Simulation summary

We ran r²SCAN on HSE06 geometries on C on O's site next to Sc on Hf's site in HfO2 [Pca21] (charge 0, spin 1/2, on the O site with 3 Hf at a mean 2.10 Å, about C1 symmetry, nucleus: O with 1 C at 1.42 Å, 1 Sc at 2.06 Å and 1 Hf at 2.14 Å, 1.42 Å from the atom with the most spin) (remark: this charge is never the stable one; the electron may be partly the host's own; in a test radical the isotropic part was over 25% off the all-electron value) and found that its isotropic hyperfine parameter a for ¹⁷O is -24.0 MHz and its axial component of the ¹⁷O hyperfine tensor, (A∥ − A_iso)/2 is -18.9 MHz.